1. an isolated pair of neutral Tc and Ru atoms, lowest electronic state found, relative to the separate atoms: scalar-relativistic r2SCAN (remark: not checked against measurements) interaction energy (0.7 Å apart) 913.3 eV, interaction energy (0.8 Å apart) 531.3 eV, interaction energy (0.9 Å apart) 308.2 eV
2. two-atom system of uncharged Cr and Hg in free space, zero of energy at infinitely separated atoms, lowest electronic state obtained: scalar-relativistic PBE0 (remark: not checked against measurements) interaction energy (2.2 Å apart) 1.097 eV, interaction energy (2.4 Å apart) 0.237 eV, interaction energy (2.6 Å apart) -0.105 eV